Computed values

Formula; Symmetry; Method; Remark; Result
Rh3Sn4; R-3m; PBEsol; doubtful: the cell is unstable against strain in DFT; "elastic constant C11 115.1 GPa; elastic constant C12 178.4 GPa; elastic constant C13 114.7 GPa; elastic constant C33 180.0 GPa; elastic constant C44 -11.18 GPa"
cubic Ta; Fm-3m; PET-MAD-S 1.6 (machine-learned potential); doubtful: the cell is unstable against strain in DFT; "elastic constant C11 80.80 GPa; elastic constant C12 203.8 GPa; elastic constant C44 44.62 GPa"
hexagonal GaZnCd₄N₂; P-6m2; PET-OMat-S (machine-learned potential); -; "elastic constant C11 79.49 GPa; elastic constant C12 36.54 GPa; elastic constant C13 46.26 GPa; elastic constant C33 79.94 GPa; elastic constant C44 -27.17 GPa"
Cu2TiF6; P-31m; r²SCAN; doubtful: the cell is unstable against strain in DFT; "elastic constant C11 110.6 GPa; elastic constant C12 89.39 GPa; elastic constant C13 93.60 GPa; elastic constant C33 130.2 GPa; elastic constant C44 -16.64 GPa"